Task: estimate the r2SCAN+rVV10 result for adsorbed HCOOH on fluorinated monoclinic-phase HfO2(001) with a bridging F density of 7.6 nm⁻² (adsorbed without dissociation, 0.95/nm²) (remark: one of several forms of this termination; the surface is metastable, as it has a lower form).
Answer: shortest interfacial O-Hf bond, adsorbate O to substrate Hf 2.20 Å, shortest H···O hydrogen-bond distance in O-H···O, adsorbate as donor 1.39 Å, maximum change in O–H bond length upon adsorption 0.106 Å, maximum change in C–O bond length upon adsorption -0.068 Å and maximum change in C–H bond length upon adsorption -0.004 Å